Li3Cr2MoO6 (space group #12) | r2SCAN+rVV10 (remark: the magnetic order is undecided) | magnetic moment 0.00 Bohr magnetons per atom
Mg2ZnN2 (space group Pnnm) | hybrid DFT (HSE06) | magnetic moment 0.00 Bohr magnetons per atom
Cu3TeS3Cl (space group #160) | DFT (r2SCAN) | magnetic moment 0.00 Bohr magnetons per atom
LiSrYF6 (space group #143) | DFT (r2SCAN) | magnetic moment 0.00 Bohr magnetons per atom